{"compound": "Pd3Au3InSb", "space_group": "Pm", "method": "GGA-PBEsol", "bulk modulus [GPa]": 153}
{"compound": "rhombohedral Fe2CoNi2", "space_group": "#166", "method": "GGA-PBEsol", "bulk modulus [GPa]": 175}
{"compound": "ZnCd4Se4S", "space_group": "I-4", "method": "PET-MAD-S 1.6 (machine-learned potential)", "bulk modulus [GPa]": 53}
{"compound": "Y3MnAl3Si2", "space_group": "P-62m", "method": "PET-OMat-S (machine-learned potential)", "remark": "not the ground state", "bulk modulus [GPa]": 77}